host Si-O bond close to the interface of an amorphous SiO2 film on amorphous InGaZnO4 (0.1 Å into the amorphous InGaZnO4 from interface 2, total charge 0, reaction: Si-O + H2 → Si-H + H-O) was studied in HISS (remark: one path at one site in one model; an end point may not be fully relaxed; more than one step, with one saddle converged; not checked against measurements), where its apparent reaction barrier measured from the isolated neutral site and gaseous H2 equals 2.10 eV.
Within r²SCAN+rVV10//PBE0-D3(BJ), the gas-phase reaction Nb((CH3)3CN)(N(CH3)2)3 → Nb((CH3)3CN)(CH3NCH2)(N(CH3)2) + HN(CH3)2 (remark: the same calculation in ωB97M-V missed its lab check on main-group barriers; the saddle lies below the separated products) is found to have a single-step activation enthalpy at 298 K of 135.0 kJ/mol.